formula, symmetry, system, method, remark, result
bare Mo(110) slab, -, "reaction Ru(tmm)(CO)3 → C7H5O3Ru* + H* (by C-H scission; Ru(tmm)(CO)3 = tricarbonyl(trimethylenemethane)ruthenium) at a full inhibitor layer of butanethiol (bound by BuSH → C4H9S* + ½ H2; 5.9 per nm²), less one molecule per cell,, cell footprint 1.54 nm²", rev-vdW-DF2//r2SCAN+rVV10, not checked against measurements; an unconfirmed saddle, "ETS relative to the separated reactants 0.78 eV; surface reaction barrier starting from the adsorbed state 1.13 eV; transition-state energy difference between the inhibited and uninhibited surfaces (inhibited − uninhibited, each at its best site) 5.39 eV"
single Mg atom on suspended graphene with one C vacancy and N substituted at all 3 rim sites, -, -, r2SCAN+rVV10, this method missed its lab check, "E_sheet + E_free atom − E_sheet+atom at the most stable site 3.79 eV; relative energy of the permeation transition state (reference: isolated atom) -1.73 eV; most favourable site energy per Mg atom relative to bulk Mg -1.98 eV; relative energy of the pass-through transition state (zero: Mg atom in its bulk) 0.09 eV; energy at the global minimum site vs. adatom on the pristine sheet -3.65 eV; transition-state energy for passing through the sheet, relative to an adatom on the pristine sheet -1.59 eV"
monoclinic (P21/c) Hf0.5Zr0.5O2 with W on 6.25% of the cation sites and compensating vacancies on 3.12% of the cation sites, -, "stress-free, one quasi-random Zr15Hf14W2O64 cell", r²SCAN, not checked against measurements, calculated band gap (counting any defect levels) 2.84 eV
atomic F adsorbed on Si-terminated ZrSi2(021) (axes c < a < b), -, -, r2SCAN+rVV10//rev-vdW-DF2, the same calculation in rev-vdW-DF2 missed its lab check on binding energies, "harmonic-oscillator adsorption free energy at 10 Pa, 200 °C -4.26 eV; harmonic-oscillator adsorption free energy at 10 Pa, 300 °C -4.05 eV; harmonic-oscillator adsorption free energy at 10 Pa, 400 °C -3.84 eV"
amorphous InGaZnO4, -, "In atom (neighbours O at 2.02, 2.08, 2.08 and 2.18 Å; nearest metal Ga at 3.32 Å; 4.49 Å from the defect) at an O vacancy holding one H (charge 0; as H on metal; the missing O was bonded to 1 In, 1 Ga and 1 Zn; nearest metals Ga at 1.6 Å, In at 1.8 Å, Ga at 2.6 Å, Ga at 3.5 Å and Ga at 3.6 Å)", HSE06 on r2SCAN geometries, a learned potential made the glass; the structure isn't a minimum in HSE06; this form is never the stable one in HSE06, l = 0 component of the spin population in the atom's PAW augmentation sphere 0.001 electrons; spin-up minus spin-down p occupancy of the atom's PAW sphere 0.001 electrons; on-site d spin population (PAW sphere) 0.000 electrons
gaseous Te(NH2), -, name: amidotellurium, ωB97M-V without VV10//ωB97X-D3(BJ), not checked against measurements, isotropic static electronic polarizability 7.70 Å³
"Ge(100)-(2×1), with one H on each dimer atom", -, "etch step (*Ge)2(*GeH)GeH + H2O(g) → (*Ge)(*GeH)GeH(OH) + *GeH (H2O breaking the Ge-Ge back bond), 1.28 nm² cell", HSE06-D3(BJ)//r2SCAN+rVV10, not checked against measurements, adsorption energy before reaction (negative if bound) -0.24 eV; ΔE from the separated reactants to the product 0.84 eV
alpha-Si3N4, P31c, H interstitial, DD-RSH-CAM, a lower state may be missing; this method missed its lab check, most positive stable charge state 1 e; q_min (lowest stable charge state) -1 e
unfunctionalized TiN(100), -, "ordered monolayer of the phosphonic acid C10H6F17O3P (R-PO(OH)2 → RPO3H* + ½ H2, R = 1H,1H,2H,2H-perfluorodecyl), areal density 3.74 nm⁻², 2-molecule supercell", optB88-vdW on rev-vdW-DF2 geometries, not checked against measurements, monolayer formation energy per molecule from the uncoated substrate and the vapor (negative values favorable) -4.25 eV
amorphous InGaZnO_x (In/Ga/Zn molar ratio 1/3/6), -, "Zn atom (neighbours O at 1.91, 1.93 and 1.98 Å; nearest metal Zn at 2.87 Å; 3.93 Å from the defect) at an O vacancy holding one H (charge 0; as H on metal; the missing O was bonded to 1 Ga and 3 Zn; nearest metals Zn at 1.8 Å, Ga at 1.9 Å, Zn at 2.2 Å, Zn at 2.7 Å and Zn at 3.5 Å)", LAK on r2SCAN geometries, not checked against measurements; a learned potential made the glass; it may ionize in a larger cell; the isotropic part lacks core polarization; this form is never the stable one in HSE06, A_iso(⁶⁷Zn) 55.8 MHz; ⁶⁷Zn hyperfine principal value (smallest in magnitude) 50.2 MHz; principal ⁶⁷Zn hyperfine coupling constant of intermediate magnitude 52.5 MHz; ⁶⁷Zn hyperfine tensor eigenvalue of greatest magnitude 64.6 MHz
regular Si-Si bond with added H and NH2 near the interface of SiO2 on Si(001) (model 2), -, at a depth of 1.9 Å in the Si from interface 1, HISS, one site in one model; shallow levels aren't counted; a lower structure may be missing, stable defect charge state q from VBM to CBM of Si 0.00 e
CH3Cl* ⟶ CH3* + Cl* at the Si-terminated (011) facet of IrSi (lattice constants b < a < c), -, -, rev-vdW-DF2, not checked against measurements, energy of reaction with all species adsorbed separately -1.98 eV